Simulation summary

Within r2SCAN meta-GGA, kusachiite (Bi2CuO4) is found to have an energy to sulfide it with H2S of -2.05 eV per H₂S.